Within DFT-r2SCAN, Ba₆NiAu (P3̄1c, No. 163) (+1.5% shear strain between [1-100] and [0001]) is found to have a mean NN distance of 3.136 Å, a minimum first-shell distance around Ni of 3.102 Å and a largest Ni–ligand distance in the first coordination shell of 3.134 Å.
CoPd₅ (P6̄m2, No. 187) (+1.6% biaxial strain in the (0001) plane) was studied in DFT-PBEsol, where its density of states N(E) averaged over approximately EF ± 0.2 eV equals 1.405 states/eV per atom, its degree of spin polarisation around EF equals -49.26 %, its largest local magnetic moment (spin contribution) equals 2.059 μB, its ΔE vs. the undeformed cell equals 7.028 meV atom⁻¹ and its direction-averaged in-plane stress σip (positive for tension) equals 4.934 GPa.
Within MVS, MnSn₄ (Fmmm, No. 69) is found to have a magnetic moment of 0.00 Bohr magnetons per atom.
Within DFT-PBEsol, Pb7S5SeTe (R3m) is found to have a formation energy from the elements of -0.52 eV atom⁻¹.